Computed values

With r2SCAN, we obtain for MoCr3C2N2 (Fmm2) a bulk modulus of 309 GPa.
With r2SCAN, we obtain for Th2Ni2In (Cmmm) a bulk modulus of 95 GPa.
Calculations on GdMg3N3 (P63/mmc) with r2SCAN yield a bulk modulus of 127 GPa.
With r2SCAN+U, we obtain for Cu2Ti5O11 (C2/m) a bulk modulus of 134 GPa.
With r2SCAN, we obtain for Mg4Pd3Sb4 (P-43m) a bulk modulus of 73 GPa.
With r2SCAN+U, we obtain for La8Ni3CoO16 (C2/m) a bulk modulus of 135 GPa.
Calculations on AuVO3 (Pbcm) with r2SCAN yield a bulk modulus of 14 GPa.
Calculations on CrVO3 (Ibca) with r2SCAN+U yield a bulk modulus of 216 GPa.
With r2SCAN, we obtain for Mg5Zn4O9 (P-3m1) a bulk modulus of 178 GPa.
Calculations on full-Heusler Ni2HfSn (Fm-3m) with r2SCAN yield a bulk modulus of 170 GPa.
With r2SCAN+rVV10, we obtain for KNO3 (Pmmn) a bulk modulus of 31 GPa.
Calculations on Sn7Ge15IrO44(AsO4) (P1) with r2SCAN yield a bulk modulus of 77 GPa.
With r2SCAN+rVV10, we obtain for Ag3Sn2Si3P6 (I-43m) a bulk modulus of 80 GPa.
With r2SCAN+rVV10, we obtain for rocksalt SnAs (Fm-3m) a bulk modulus of 76 GPa.
Calculations on Ta2NbC3 (Immm) with r2SCAN yield a bulk modulus of 330 GPa.
With r2SCAN+rVV10, we obtain for La23EuCu23ZnBi32 (P1) a bulk modulus of 69 GPa.